Simulation summary

DFT (r2SCAN) gives AlSr2NbO6 [P4/mmm, tetragonal] (ordered, space group P4/mmm, 67% unlike pairs) a relative energy vs. the P4/mmm ordering with 33% heteroatomic pairs of -14.54 meV per atom.